First-principles data

| compound | symmetry | case | method | remark | result |
|---|---|---|---|---|---|
| tetragonal V5MoFe4 | P4/mmm | - | rVV10 | - | density of electronic states g(E) within roughly 0.2 eV on either side of the Fermi level 1.122 states/eV per atom; VRH shear modulus G 73.40 GPa; modulus of elasticity (Hill average) 196.9 GPa; C11 312.9 GPa; C12 165.3 GPa; C13 146.8 GPa |
| hexagonal YAuPb | P6_3/mmc | fixed YCuPb cell | HSE12s+SOC | - | density of electronic states g(E) within roughly 0.2 eV on either side of the Fermi level 0.330 states/eV per atom |
| WCu5 | P-62m | on the lattice of WNi5 | r2SCAN meta-GGA | - | density of electronic states g(E) within roughly 0.2 eV on either side of the Fermi level 0.302 states/eV per atom |
| tetragonal Nb4W5 | I4/mmm | ε_[110] = +2.4%, uniaxial | HSE06 hybrid DFT | - | density of electronic states g(E) within roughly 0.2 eV on either side of the Fermi level 0.496 states/eV per atom; elastic strain energy 4.881 meV per atom; uniaxial stress (+ tensile, − compressive) 4.483 GPa |
| tetragonal CdGeAs2 | P-4m2 | - | HSE06 hybrid DFT | - | density of electronic states g(E) within roughly 0.2 eV on either side of the Fermi level 0.043 states/eV per atom |
| tetragonal TiMo8 | I4/mmm | - | DFT-LDA | - | density of electronic states g(E) within roughly 0.2 eV on either side of the Fermi level 0.546 states/eV per atom |
| FeCo3Al2 | P4/mmm | +1% uniaxial strain along [001], other dimensions held | DFT (PBEsol) | - | density of electronic states g(E) within roughly 0.2 eV on either side of the Fermi level 0.391 states/eV per atom; spin polarization near EF 22.20 %; maximum spin magnetic moment on a single atom 2.771 μ_B; MAE per atom (> 0 for easy axis) 0.033 meV per atom; E_MCA/V (easy axis positive) 0.466 MJ/m³; element-resolved orbital moment for the most magnetic element 0.051 μ_B |
| tetragonal Ti2Cu2WRu3 | P4mm | - | r2SCAN meta-GGA | - | density of electronic states g(E) within roughly 0.2 eV on either side of the Fermi level 0.622 states/eV per atom; VRH shear modulus G 93.45 GPa; modulus of elasticity (Hill average) 244.8 GPa; C11 289.3 GPa; C12 151.6 GPa; C13 180.8 GPa |
| orthorhombic CrTi2HfN4 | Cmmm | ε_[010] = +1%, uniaxial | WC | - | density of electronic states g(E) within roughly 0.2 eV on either side of the Fermi level 0.423 states/eV per atom; spin polarization near EF -11.38 %; maximum spin magnetic moment on a single atom 1.478 μ_B |
| orthorhombic YPd2Zn | Pmma | fixed YNi2Zn cell | DFT (PBEsol) | - | density of electronic states g(E) within roughly 0.2 eV on either side of the Fermi level 0.499 states/eV per atom |
| tetragonal U2PtC2 | I4/mmm | - | HSE06 hybrid DFT | - | density of electronic states g(E) within roughly 0.2 eV on either side of the Fermi level 0.412 states/eV per atom; spin polarization near EF 59.84 %; maximum spin magnetic moment on a single atom 1.569 μ_B |
| rhombohedral V4TiC5 | R-3m | -2% (0001) biaxial strain | r2SCAN+D3(BJ) | - | density of electronic states g(E) within roughly 0.2 eV on either side of the Fermi level 0.401 states/eV per atom; elastic strain energy 15.90 meV per atom; avg. in-plane stress (+ = tension) -14.60 GPa |
| monoclinic In2Cu3SnSb3 | Cm | ε_[010] = +1.5%, uniaxial | vdW-DF-cx | doubtful | density of electronic states g(E) within roughly 0.2 eV on either side of the Fermi level 0.453 states/eV per atom |
| tetragonal La2Ir3GaSi4 | P-4m2 | at 6 gigapascals | WC | - | density of electronic states g(E) within roughly 0.2 eV on either side of the Fermi level 0.634 states/eV per atom |
| rhombohedral Ag6Pd | R-3 | - | HSE06 hybrid DFT | - | density of electronic states g(E) within roughly 0.2 eV on either side of the Fermi level 0.236 states/eV per atom; VRH shear modulus G 33.83 GPa; modulus of elasticity (Hill average) 90.93 GPa; C11 151.8 GPa; C12 73.28 GPa; C13 65.68 GPa |
| trigonal Co3Zn2Si | P-3m1 | - | DFT-LDA | - | density of electronic states g(E) within roughly 0.2 eV on either side of the Fermi level 0.408 states/eV per atom |
| tetragonal Ta2FeCu | P4/mmm | - | AM05 | - | density of electronic states g(E) within roughly 0.2 eV on either side of the Fermi level 0.676 states/eV per atom; mean Fermi velocity ⟨vF⟩ 2.963 10⁵ m/s; spin polarization near EF 41.09 %; maximum spin magnetic moment on a single atom 1.074 μ_B |
| orthorhombic Hf2MnNi2 | Immm | - | DFT (PBEsol) | - | density of electronic states g(E) within roughly 0.2 eV on either side of the Fermi level 1.136 states/eV per atom; spin polarization near EF -5.53 %; maximum spin magnetic moment on a single atom 2.401 μ_B |
| tetragonal YV2Co2 | I4/mmm | - | r2SCAN meta-GGA | - | density of electronic states g(E) within roughly 0.2 eV on either side of the Fermi level 0.685 states/eV per atom |
| rhombohedral CdSn2As2 | R-3m | - | DFT (PBEsol) | - | density of electronic states g(E) within roughly 0.2 eV on either side of the Fermi level 0.282 states/eV per atom |
| cubic BaBiO3 | Pm-3m | at 2 gigapascals | HSE06 hybrid DFT | - | density of electronic states g(E) within roughly 0.2 eV on either side of the Fermi level 0.119 states/eV per atom |
| NbSi2 | P6/mmm | - | DFT (PBEsol) | doubtful | density of electronic states g(E) within roughly 0.2 eV on either side of the Fermi level 0.605 states/eV per atom; mean Fermi velocity ⟨vF⟩ 6.564 10⁵ m/s |
| tetragonal TiCr5Al2 | P-4m2 | fixed TiCr5Ga2 cell | r2SCAN meta-GGA | - | density of electronic states g(E) within roughly 0.2 eV on either side of the Fermi level 0.709 states/eV per atom |
| monoclinic LaYFe2CGe2 | Cm | - | optB88-vdW | - | density of electronic states g(E) within roughly 0.2 eV on either side of the Fermi level 0.549 states/eV per atom |
| trigonal Co3Ti2Si | P-3m1 | - | WC | - | density of electronic states g(E) within roughly 0.2 eV on either side of the Fermi level 0.887 states/eV per atom; spin polarization near EF -0.27 %; maximum spin magnetic moment on a single atom 0.857 μ_B |
| tetragonal Cu2CoPbSe4 | I-42m | - | revTPSS | - | density of electronic states g(E) within roughly 0.2 eV on either side of the Fermi level 0.395 states/eV per atom; spin polarization near EF 17.71 %; maximum spin magnetic moment on a single atom 2.029 μ_B |
| trigonal NbTi2SiC4 | P3m1 | - | HSE06 hybrid DFT | - | density of electronic states g(E) within roughly 0.2 eV on either side of the Fermi level 0.357 states/eV per atom |
| TiRhCo2 | P4/mmm | - | mBEEF | doubtful: a missing or small moment may come from starting with too little spin, or none | density of electronic states g(E) within roughly 0.2 eV on either side of the Fermi level 0.862 states/eV per atom; mean Fermi velocity ⟨vF⟩ 3.281 10⁵ m/s |
| orthorhombic Co3Ni7 | Amm2 | ε_[100] = +1%, uniaxial | DFT (PBEsol) | - | density of electronic states g(E) within roughly 0.2 eV on either side of the Fermi level 1.282 states/eV per atom; spin polarization near EF -75.77 %; maximum spin magnetic moment on a single atom 1.694 μ_B; elastic strain energy 0.575 meV per atom; uniaxial stress (+ tensile, − compressive) 1.936 GPa |
| orthorhombic MoRu5 | Cmmm | +2% biaxial strain in (001), no Poisson relaxation | r2SCAN meta-GGA | - | density of electronic states g(E) within roughly 0.2 eV on either side of the Fermi level 1.113 states/eV per atom; elastic strain energy 22.75 meV per atom; avg. in-plane stress (+ = tension) 12.80 GPa |
| monoclinic Co2Pd4Ni3 | C2/m | - | r2SCAN meta-GGA | - | density of electronic states g(E) within roughly 0.2 eV on either side of the Fermi level 0.854 states/eV per atom; spin polarization near EF -70.67 %; maximum spin magnetic moment on a single atom 2.103 μ_B |
| rhombohedral Mn6Si | R-3m | - | HSE06 hybrid DFT | doubtful: the run may have ended in a false, metastable or unconverged electronic or spin state | density of electronic states g(E) within roughly 0.2 eV on either side of the Fermi level 0.350 states/eV per atom; spin polarization near EF -35.60 %; maximum spin magnetic moment on a single atom 4.244 μ_B |